With r2SCAN, we obtain for a neutral Ti vacancy (V_Ti) in Ta₂TiO₆ in P4₂/mnm (36-atom cell, from the pure elements) a formation enthalpy of 1.7 eV.
Calculations on the (100) surface of Sr2OPo in P4/nmm (9.6 Å film) with r2SCAN yield a surface energy per unit area of 0.6 J/m².
Calculations on MnRu₅Al₄ in P4/mmm with PBEsol+SOC yield a magnetic moment per atom of 0.2 μB per atom.
With r2SCAN, we obtain for a (100)-oriented surface of V₅W₂Cr in I4/mmm (4.2 Å film) a computed electronic band gap of 0.0 eV.
Calculations on the (110) surface of Na5H4F in C2/m (9.5 Å film) with r2SCAN+D3(BJ)-ATM yield a computed minimum vertical band gap of 3.348 eV.
Calculations on Cd substituting for Sb (4-fold site) in La2Pd4AuSb3 in C222 (1 in 9) with r2SCAN+SOC (remark: doubtful: it includes the strain energy of another functional's geometry) yield a ΔE_sub of 0.9 eV.
Calculations on a substitutional Ga impurity at the Al site (Ga_Al) in CNAS (Ca₃Al₃Si₂NbO₁₄) (1 in 6) with HSE06 yield a computed width of the largest electronic gap close to E_F of 5.628 eV and a computed energy gap between occupied and unoccupied states of 5.628 eV.
Calculations on In5Al2NP6 in Cm with GFN1-xTB (tight binding) yield a K_0 of 70 GPa.